Calculated properties

HSE06 hybrid DFT predicts that Al3BP3As in Pmm2, orthorhombic has a formation energy from the elements of -0.44 eV/atom.
Experiment gives NpCu2Ge2 (I4/mmm) an ordered moment of 1.2 μB (ThCr2Si2 type, for Np). DFT-LDA gives NpCu2Ge2 in I4/mmm a DOS within ~0.2 eV of EF of 1.935 states/eV per atom, a spin polarization near the Fermi level of 87.81 % and a maximum spin magnetic moment on a single atom of 3.530 Bohr magnetons.